DFT results

Task: estimate the r²SCAN+rVV10 result for LiBa2TcO6 [Fm-3m].
Answer: volume 13.0 Å³ per atom

Q: What does r²SCAN+rVV10 give for BaIr2Ge2 [I4/mmm]?
A: The volume is 20.9 Å³ per atom.